- aminated monoclinic HfO2(001) with 3.8 bridging NH2 and 3.8 bridging OH per nm², band of the O-H stretch of hydrogen-bonded OH bonded to two Hf (the higher in wavenumber of 2 such; one mode per cell) at the reacting site after the step N-H* + MoO2Cl2 → N-MoO2Cl* + HCl, 1.1 nm² per periodic cell: GGA-PBEsol (remark: the product may have lower forms) mean length of the stretching bonds 1.029 Å
- α-cristobalite SiO2(101) slab bearing 4.9 single silanols (≡Si-OH) per square nanometer of surface, band of the O-H stretch of OH bonded to Zr (the 2nd highest in wavenumber of 3 such; one mode per cell) at the reacting site before the step Zr-O-H* + HfCl4 → Zr-O-HfCl3* + HCl (earlier: ZrCl4 binds at O-H and loses Cl as HCl, then H2O replaces the grafted group's Cl with OH, releasing HCl (three times)), 1.6 nm² per periodic cell: GGA-PBEsol mean length of the stretching bonds 0.970 Å
- bare Ru(0001), band of the W-Cl stretch of Cl bonded to Ru and W (one mode per cell) at the reacting site after the step WCl4* → WCl3* + Cl* (earlier: WCl5 dissociates at its bond to Cl), 1.0 nm² cell: GGA-PBEsol (remark: the product may have lower forms) mean length of the stretching bonds 2.327 Å
- β-Si3N4(0001) surface terminated with 6.0 NH2 and 6.0 NH per nm², band of the N-H stretch of hydrogen-bonded NH bonded to two Si (the lower in wavenumber of 2 such; one mode per cell) at the reacting site after the step N-H* + SiHCl3 → N-SiHCl2* + HCl, 1.5 nm² per periodic cell: GGA-PBEsol (remark: the product may have lower forms) mean length of the stretching bonds 1.051 Å
- a-InGaZnO4 surface at a coverage of 6.9 OH/nm², band of the symmetric Mo-O stretch of O bonded to Mo (one mode per cell) at the reacting site before the step O-H* + O-MoO2Cl* → (O)2MoO2* + HCl (earlier: MoO2Cl2 binds at O-H and loses Cl as HCl), 1.2 nm² per periodic cell: GGA-PBEsol (remark: one small patch, and a learned potential made the glass) mean length of the stretching bonds 1.704 Å
- bare p(2x2) Si(100) slab with buckled Si–Si dimers, band of the Si-N stretch of N bonded to two C and Si (mixed with the symmetric N-C stretch of CH3 bonded to N; one mode per cell) at the reacting site after the step HfCp(NMe2)3 → Hf(C5H5)(NMe2)2* + NMe2*, 1.2 nm² per periodic cell: rev-vdW-DF2 (remark: the product may have lower forms) mean length of the stretching bonds 1.770 Å
- hydroxylated α-Al2O3(0001), with 15.3 bridging OH per nm², band of the symmetric Si-C stretch of CH3 bonded to Si (one mode per cell) at the reacting site before the step O-SiMe3* + Al2Me6 → O-Al2Me5* + SiMe4 (earlier: SiMe3(NMe2) binds at O-H and loses NMe2 as HNMe2), 1.4 nm² cell: GGA-PBEsol mean length of the stretching bonds 1.887 Å